First-principles data

| Crystal | Space group | Method | Remark | Surface energy σ [J/m^2] |
|---|---|---|---|---|
| alpha-CF<sub>4</sub> (001) | - | r2SCAN+rVV10 | - | 0.1 |
| In<sub>2</sub>Se<sub>3</sub> (11-20) | R3m, No. 160 | DFT-r2SCAN | - | 0.4 |
| B<sub>2</sub>BeO<sub>6</sub>Si (103) | Fdd2, No. 43 | DFT-r2SCAN | may be polar | 1.4 |
| O<sub>3</sub>TiV<sub>2</sub> (10-10) | P-3m1, No. 164 | DFT-r2SCAN | - | 1.4 |